compound & symmetry & experiment & functional & density [g/cc] & energy above the convex hull of competing phases [meV per atom] \\
\hline
4H-SnSe$_{2}$ & P6$_{3}$mc & SnSe2 (trigonal, P-3m1): density 6.01 g/cm³ & optB86b-vdW & 5.85 & -19 \\